Simulation summary

A Zn atom (bonded to 4 O; 3.59 Å from the defect) at an O vacancy holding two H (charge +2; as one H on metal and a hydroxyl; the missing O was bonded to 2 In and 1 Ga; nearest metals Ga at 1.8 Å, In at 2.4 Å, Zn at 2.9 Å, In at 3.0 Å and In at 3.7 Å) in a-InGaZnO<sub>4</sub> (cooling rate 270 K/ps) was studied in LAK on r2SCAN geometries (remark: such values missed their lab check; a learned potential made the glass), where its ⁶⁷Zn NQCC (C_Q) equals 24.1 MHz.